{"compound": "Ni2Ge", "space_group": "P-62m", "method": "r2SCAN", "N(E) within ~0.2 eV of EF [states/eV per atom]": 0.312, "energy per atom referenced to the Pnma structure [meV per atom]": 3.10}
{"compound": "SrMnCdP", "space_group": "P4/nmm", "method": "PBEsol", "N(E) within ~0.2 eV of EF [states/eV per atom]": 0.672, "spin polarization near EF [%]": -41.37, "maximum atom-resolved spin moment [μB]": 1.374}
{"compound": "Ti2CrCoPt2Al2", "space_group": "Pmmm, No. 47", "system": "+1.5% uniaxial strain along [100], other dimensions held", "method": "PBEsol", "N(E) within ~0.2 eV of EF [states/eV per atom]": 0.469, "spin polarization near EF [%]": 11.19, "maximum atom-resolved spin moment [μB]": 0.714, "strain energy [meV per atom]": 2.650, "applied uniaxial stress (σ > 0 for tension) [GPa]": 4.587}
{"compound": "Fe5Sn", "space_group": "P-3m1, No. 164", "system": "-1.5% biaxial strain in the (0001) plane", "method": "PBEsol", "N(E) within ~0.2 eV of EF [states/eV per atom]": 0.782, "spin polarization near EF [%]": -24.42, "maximum atom-resolved spin moment [μB]": 2.404, "average of the two in-plane principal stresses (tension taken as positive) [GPa]": -5.927}
{"compound": "YIn2Ga2As5", "space_group": "Immm, No. 71", "method": "r2SCAN", "N(E) within ~0.2 eV of EF [states/eV per atom]": 0.489}
{"compound": "AuAg2S2", "space_group": "I4/mmm, No. 139", "method": "SOGGA", "N(E) within ~0.2 eV of EF [states/eV per atom]": 0.205}
{"compound": "A15 Nb3Pt", "space_group": "Pm-3n, No. 223", "method": "r²SCAN+rVV10", "N(E) within ~0.2 eV of EF [states/eV per atom]": 1.265}
{"compound": "TaAl2", "space_group": "P6422, No. 181", "method": "PBEsol", "N(E) within ~0.2 eV of EF [states/eV per atom]": 0.686}
{"compound": "Ti6IrBi", "space_group": "Pm-3, No. 200", "system": "at 6 GPa", "method": "HSEsol+SOC", "N(E) within ~0.2 eV of EF [states/eV per atom]": 0.536}
{"compound": "CaLaZn", "space_group": "I4mm", "system": "-0.8% uniaxial strain along [100]", "method": "r2SCAN", "N(E) within ~0.2 eV of EF [states/eV per atom]": 0.842, "⟨vF⟩ [10⁵ m/s]": 2.885, "strain energy [meV per atom]": 0.363, "applied uniaxial stress (σ > 0 for tension) [GPa]": -0.350}
{"compound": "Ta2CrFeRu2", "space_group": "C2/m, No. 12", "method": "LDA (VWN)", "N(E) within ~0.2 eV of EF [states/eV per atom]": 1.112, "spin polarization near EF [%]": -12.70, "maximum atom-resolved spin moment [μB]": 1.292}
{"compound": "Ir3Au", "space_group": "R-3m, No. 166", "method": "r2SCAN", "N(E) within ~0.2 eV of EF [states/eV per atom]": 0.888, "⟨vF⟩ [10⁵ m/s]": 5.423, "energy per atom referenced to the I4/mmm structure [meV per atom]": -169.8}
{"compound": "La2Pd4As3Sb", "space_group": "P-4m2, No. 115", "method": "HSE06", "N(E) within ~0.2 eV of EF [states/eV per atom]": 0.352}
{"compound": "La2Ti2HfZrPt4", "space_group": "C222, No. 21", "method": "OFR2", "N(E) within ~0.2 eV of EF [states/eV per atom]": 0.788}
{"compound": "FeAgO4", "space_group": "I-4, No. 82", "system": "+1.6% biaxial strain in the (100) plane, other dimensions held", "method": "r²SCAN+rVV10", "N(E) within ~0.2 eV of EF [states/eV per atom]": 0.370, "spin polarization near EF [%]": 64.82, "maximum atom-resolved spin moment [μB]": 1.099}
{"compound": "Pb2Sn2MgS5", "space_group": "R3m", "system": "at 6 GPa", "method": "HSE06", "N(E) within ~0.2 eV of EF [states/eV per atom]": 0.021}